Computed values

We ran r2SCAN+rVV10 on Sn₃Se₂Br₂ (C2/m) and found that its volume is 29.8 Å³ per atom.

We ran r2SCAN on DyB₂C₂ (P4/mbm) and found that its density is 6.83 g/cm³, its energy above competing phases is -42 meV/atom and its states at Fermi level is 0.18 per eV per atom.